Within PBE+D3(BJ), InAl4GaN6 (Cm) (remark: doubtful: it includes the strain energy of another functional's geometry) is found to have a ΔE_mix vs. Cm InGa5N6 and Cm InAl5N6 of -3.698 meV/atom.